| Crystal | Case | Method | Remark | Log10 of the rate constant of the reaction from the adsorbed state in s⁻¹ (250 °C) |
|---|---|---|---|---|
| OH-terminated amorphous SiO₂ (4.1 OH nm⁻²) | reaction O-[C3H9Si]* + Ru(acac)2(CO)2 → O-Ru(acac)(CO)2* + [C3H9Si]acac (Ru(acac)2(CO)2 = bis(acetylacetonato)dicarbonylruthenium) at a full inhibitor layer of (dimethylamino)trimethylsilane (bound by SiMe3(NMe2) + H* → SiC3H9* + C2H7N; 2.8 per nm²), 1.45 nm² cell, gas at 10 Pa | transition-state theory on ωB97M-V//r2SCAN+rVV10 | not checked against measurements; from a constrained structure, not a true saddle; one patch of a glass that a learned potential made; the slab has a lower form; with estimated vibrations | -23.4 |